DFT results

rhombohedral FeHfF$_6$ (R$\bar{3}$) was studied in TM (remark: doubtful: it includes the strain energy of another functional's geometry), where its formation energy equals -3.1 eV/atom.
Ag3LaZr2 (P4/mmm) was studied in LDA (remark: doubtful: it includes the strain energy of another functional's geometry), where its formation energy equals -0.1 eV/atom.
Within vdW-DF3-opt2, trigonal ordered SnS$_{1.5}$Te$_{0.5}$ (P3m1) is found to have a formation energy of -0.4 eV/atom.
Within PBEsol, tetragonal La$_{12}$Pb$_3$Al (P4/mmm) is found to have a formation energy of -0.4 eV/atom.
Hf2Ir2Co2GaAl (P-4m2) was studied in SCAN (remark: doubtful: it includes the strain energy of another functional's geometry), where its formation energy equals -0.9 eV/atom.
hexagonal ordered Ta$_{0.5}$Nb$_{0.5}$C (P$\bar{6}$m2) was studied in r2SCAN, where its formation energy equals -0.6 eV/atom.
Within PET-OMat-S (machine-learned potential), orthorhombic PbCd$_2$SSe$_2$ (Imm2) is found to have a formation energy of -0.5 eV/atom.
trigonal MgAl$_2$SnO$_6$ (P$\bar{3}$m1) was studied in rev-vdW-DF2, where its formation energy equals -2.6 eV/atom.
Within PET-MAD-S 1.6 (machine-learned potential), trigonal WHfS$_2$Te$_2$ (P$\bar{3}$m1) (remark: doubtful: it includes the strain energy of another functional's geometry) is found to have a formation energy of -0.6 eV/atom.
Within PBEsol, tetragonal ordered Cd$_{0.6}$Hg$_{0.4}$S$_{0.6}$Te$_{0.4}$ (I$\bar{4}$m2) is found to have a formation energy of -0.4 eV/atom.
Within PBEsol, LiSmSe2 (lithium samarium selenide) (R-3m, rhombohedral) is found to have a formation energy of -1.5 eV/atom.
Within PBEsol, monoclinic Nb$_2$BiN$_6$ (C2/m) is found to have a formation energy of 0.4 eV/atom.
monoclinic CaPbCu$_4$O$_6$ (P2$_1$/m) was studied in r2SCAN, where its formation energy equals -1.2 eV/atom.
Within BLYP, tetragonal Au$_5$Pd (P4/mmm) is found to have a formation energy of 0.0 eV/atom.
Within MACE-MPA-0 (machine-learned potential), HfV6P4 (P-6m2) is found to have a formation energy of -0.9 eV/atom.
Within r2SCAN, monoclinic MoNiCu$_5$ (Cm) is found to have a formation energy of 0.2 eV/atom.